{"compound": "gallium zinc oxide (amorphous, 5 Ga per 1 Zn)", "system": "Zn atom (bonded to 4 O; 3.66 Å from the defect) at an O vacancy holding two H (charge 0; as two H on metals; the missing O was bonded to 3 Ga; nearest metals Ga at 1.6 Å, Ga at 2.0 Å, Ga at 2.1 Å, Ga at 3.5 Å and Ga at 3.5 Å)", "method": "LAK on r2SCAN geometries", "remark": "such values missed their lab check; a learned potential made the glass", "nuclear quadrupole coupling constant C_Q of ⁶⁷Zn [MHz]": -28.8}
{"compound": "indium zinc oxide (amorphous, 2 In per 1 Zn)", "system": "O atom (bonded to 4 In; 3.89 Å from the defect) at an O vacancy (charge 0; the missing O was bonded to 3 In; nearest metals In at 1.7 Å, In at 1.8 Å, In at 2.8 Å, In at 3.3 Å and In at 3.7 Å)", "method": "LAK on r2SCAN geometries", "remark": "such values missed their lab check; a learned potential made the glass", "¹⁷O quadrupole coupling C_Q (eQV_zz/h) [MHz]": -2.89}